| Formula | Space group | Case | Theory | Result | measured |
|---|---|---|---|---|---|
| PdCd₃ | Pm-3m | - | GGA-PBE | mass per unit volume 9.560 g/cm³; mean nearest-neighbour (NN) spacing 3.009 angstrom; cell parameter a 4.256 angstrom; ⟨d⟩ from the Cd site to its 12 NNs 3.009 angstrom | - |
| NiPt₆Ga | P4/mmm | - | GGA-PBEsol | mass per unit volume 18.80 g/cm³; mean nearest-neighbour (NN) spacing 2.714 angstrom; cell parameter a 3.859 angstrom; length of lattice vector c 7.705 angstrom; ⟨d⟩ from the Ga site to its 12 NNs 2.739 angstrom | - |
| Al₆P₅As | R3 | - | GGA-PBE | mass per unit volume 2.547 g/cm³; mean nearest-neighbour (NN) spacing 2.389 angstrom; cell parameter a 6.775 angstrom; length of lattice vector c 19.27 angstrom; ⟨d⟩ from the Al site to its 4 NNs 2.400 angstrom | - |
| Li3Ag3PAs | P3m1 | - | GGA-PBEsol | mass per unit volume 5.740 g/cm³; mean nearest-neighbour (NN) spacing 2.567 angstrom; cell parameter a 4.387 angstrom; length of lattice vector c 7.817 angstrom; average first-shell bond length around the Ag site 2.859 angstrom | - |
| Mg2CdZnS4 | C2/m | - | GGA-PBEsol | mass per unit volume 4.172 g/cm³; mean nearest-neighbour (NN) spacing 2.574 angstrom; cell parameter a 12.17 angstrom; b lattice parameter 3.683 angstrom; length of lattice vector c 6.399 angstrom; angle β between the conventional lattice vectors a and c 100.2 degrees | - |
| Au₂ZnHfS₄ | I-42m | - | r²SCAN | mass per unit volume 7.119 g/cm³; mean nearest-neighbour (NN) spacing 2.395 angstrom; cell parameter a 5.644 angstrom; length of lattice vector c 11.22 angstrom; ⟨d⟩ from the Hf site to its 4 NNs 2.415 angstrom | - |
| Sr₂ZrSnO₆ | P4/mmm | - | GGA-PBEsol | mass per unit volume 5.837 g/cm³; mean nearest-neighbour (NN) spacing 2.202 angstrom; cell parameter a 4.102 angstrom; length of lattice vector c 8.135 angstrom; ⟨d⟩ from the Sn site to its 6 NNs 2.038 angstrom | - |
| WC-type MoN | P-6m2 | - | GGA-PBEsol | mass per unit volume 9.207 g/cm³; mean nearest-neighbour (NN) spacing 2.167 angstrom; cell parameter a 2.846 angstrom; length of lattice vector c 2.827 angstrom; ⟨d⟩ from the Mo site to its 6 NNs 2.167 angstrom | a = 2.87, c = 2.81 Å (Bh); MoN (hexagonal): density = 9.18 g/cm³ (theoretical density) |
| Ni₂PI | Cm | - | GGA-PBE | mass per unit volume 6.245 g/cm³; mean nearest-neighbour (NN) spacing 2.317 angstrom; cell parameter a 6.524 angstrom; b lattice parameter 3.715 angstrom; length of lattice vector c 6.117 angstrom; angle β between the conventional lattice vectors a and c 99.07 degrees | - |
| β-pyrochlore RbOs₂O₆ | - | +3% biaxial strain in the (001) plane | GGA-PBEsol | mass per unit volume 6.961 g/cm³; mean nearest-neighbour (NN) spacing 2.045 angstrom; minimum distance from Rb to its nearest neighbors 3.067 angstrom; maximum distance from Rb to its first-shell neighbors 3.263 angstrom; strain component in the direction normal to (001) -2.367 % | - |
| BaSrZr₂O₆ | Fm-3m | - | GGA-PBE | mass per unit volume 5.631 g/cm³; mean nearest-neighbour (NN) spacing 2.275 angstrom; cell parameter a 8.405 angstrom; ⟨d⟩ from the Zr site to its 6 NNs 2.101 angstrom | - |
| Mn₂Sb | P-62m | - | GGA-PBE | mass per unit volume 7.870 g/cm³; mean nearest-neighbour (NN) spacing 2.607 angstrom; cell parameter a 6.914 angstrom; length of lattice vector c 3.542 angstrom; ⟨d⟩ from the Sb site to its 9 NNs 2.671 angstrom | Mn2Sb (tetragonal, P4/nmm): density = 7 g/cm³ (298 K) |
| ordered MoSe₁.₂Te₀.₈ | P3m1 | - | rev-vdW-DF2 | mass per unit volume 7.260 g/cm³; mean nearest-neighbour (NN) spacing 2.621 angstrom; cell parameter a 3.377 angstrom; length of lattice vector c 33.90 angstrom; ⟨d⟩ from the Mo site to its 6 NNs 2.635 angstrom | - |
| MoPt | P-6m2 | - | GGA-PBEsol | mass per unit volume 16.12 g/cm³; mean nearest-neighbour (NN) spacing 2.756 angstrom; cell parameter a 2.779 angstrom; length of lattice vector c 4.483 angstrom; ⟨d⟩ from the Pt site to its 12 NNs 2.768 angstrom | MoPt (phase not stated): density = 15.7 g/cm³ (approximate) |
| TiO₂ | C2/c | - | GGA-PBEsol | mass per unit volume 2.703 g/cm³; mean nearest-neighbour (NN) spacing 1.805 angstrom; cell parameter a 8.025 angstrom; b lattice parameter 13.99 angstrom; length of lattice vector c 8.000 angstrom; angle β between the conventional lattice vectors a and c 119.1 degrees | TiO2 (phase not stated): density = 4.26 g/cm³ |
| PtSi | Pmmn | - | GGA-PBEsol | mass per unit volume 12.93 g/cm³; mean nearest-neighbour (NN) spacing 2.423 angstrom; cell parameter a 3.391 angstrom; b lattice parameter 3.416 angstrom; length of lattice vector c 4.948 angstrom; shortest interatomic distance involving Pt 2.423 angstrom | PtSi (MnP type, Pnma): density = 12.394 g/cm³ (X-ray density) |